Computed values

formula & space group & case & method & phonon frequency below which 50% of the heat is carried for a grain size of 100 nm [cm-1] & phonon frequency below which 90% of the heat is carried for a grain size of 100 nm [cm-1] \\
\hline
MgB12C2 & C2/c & at 600 K & r2SCAN meta-GGA & 276 & 599 \\
BaGa$_{4}$Sb$_{2}$O$_{12}$ & I4/m, No. 87 & at T = 300 K & r2SCAN meta-GGA & 90 & 229 \\
Ba$_{3}$Zr$_{2}$O$_{7}$ & I4/mmm, No. 139 & at T = 300 K & r2SCAN meta-GGA & 134 & 307 \\
AlSiAsSe & P3m1, No. 156 & at T = 600 K & r2SCAN+rVV10 & 86 & 136 \\
HfVO$_{4}$ & C2/m, No. 12 & at T = 600 K & r2SCAN+U & 69 & 414 \\
Mg2TeS & R3m & at 300 K & r2SCAN+rVV10 & 66 & 150 \\
KNdTe4 & P4/nbm & at 300 K & r2SCAN+rVV10 & 40 & 85 \\
La$_{3}$AuGeSe$_{7}$ & P6$_{3}$, No. 173 & at T = 600 K & r2SCAN+rVV10 & 32 & 85 \\
Ca$_{3}$MgSn$_{2}$ & Ibam, No. 72 & at T = 600 K & r2SCAN meta-GGA & 49 & 197 \\
TiVO$_{3}$ & R$\bar{3}$, No. 148 & at T = 300 K & r2SCAN+U & 125 & 274 \\
SrCaLaSbO$_{6}$ & Pc, No. 7 & at T = 600 K & r2SCAN meta-GGA & 55 & 167 \\
PtTiO$_{4}$ & I4$_{1}$md, No. 109 & at T = 300 K & r2SCAN meta-GGA & 98 & 212 \\